DFT results

1. Li3In2AlTe6(105) surface [I-42d, tetragonal]: r²SCAN+rVV10 surface energy 0.5 J/m2